Simulation summary

MgRhH (space group P4/mmm, No. 123) by r2SCAN -> density 6.46 g/cm3, energy relative to competing phases -30 meV per atom, cohesive energy 3.62 eV atom⁻¹, density of states at the Fermi level 0.24 per eV per atom
HfCo2Si2 (space group I4/mmm, No. 139) by r2SCAN -> fraction of incident solar radiation absorbed by a flat surface 45 %, −ε1/ε2 at 633 nm 0.00, optical reflectance for 633 nm light 49 %, variation of reflectance R with polarisation at 633 nm 19 points, second-largest principal plasma energy ħω_p as a fraction of the largest 0.66
YMnH8 (space group Fm-3m, No. 225) by PBEsol -> frequency of the lowest Γ-point optical mode -1060 1/cm, highest Γ-point phonon frequency without LO–TO splitting 1934 1/cm
AgNO3 (silver nitrate) (space group P2_1/m, No. 11) by r2SCAN+rVV10 -> net magnetic moment μ 0.00 Bohr magnetons per atom
Hg2CdSe2I2 (space group P-4m2, No. 115) by r2SCAN+rVV10, averaged at 300 K -> avg. mh* 0.83 mₑ
Cs2Al2As2O7 (space group Imm2, No. 44) by r2SCAN, of the electrons alone, at long wavelengths -> refractive index 1.671, birefringence 0.048
YScS2 (space group P-6m2, No. 187) by r2SCAN -> Allen-Dynes logarithmic average frequency ωln calculated with the r2SCAN functional 20.7 meV, r2SCAN-calculated λ × mean-squared phonon energy 173 meV²
CaNbO2N (calcium niobium oxynitride) (space group Cc, No. 9) by r2SCAN+rVV10 -> net magnetic moment μ 0.00 Bohr magnetons per atom